Calculated properties

Crystal & Space group & Functional & Theoretical density [g cm⁻³] & Formation energy with respect to competing phases [meV per atom] & Cohesive energy E$_{c}$ [eV per atom] & DOS(E$_{F}$) [per eV per atom] \\
\hline
SrPd4Bi12 & Im-3 & r²SCAN+rVV10 & 10.34 & 17 & 3.23 & 0.52 \\